Simulation summary

## aluminum nitride (AlN), Ge dopant on an Al site neighboring a Hf dopant on an Al site, charge -1, spin 1/2, about Cs symmetry
r²SCAN on HSE06 geometries results
net spin on all the Al atoms: 0.17 electrons
net spin on all the Ge atoms: 0.17 electrons
net spin on all the Hf atoms: 0.37 electrons
net spin on all the N atoms: 0.30 electrons

## theta-Al2O3 (space group C2/m), Ga dopant on an Al site neighboring a Mg dopant on an Al site, charge 0, spin 1/2, on the Al site with 4 O at a mean 1.77 Å and the Al site with 6 O at a mean 1.93 Å, about C1 symmetry
HSE06 hybrid DFT results
remark: HSE06, which gave the structure, may spread the hole too far
net spin on all the Al atoms: -0.01 electrons
net spin on all the Ga atoms: 0.00 electrons
net spin on all the Mg atoms: 0.00 electrons
net spin on all the O atoms: 1.02 electrons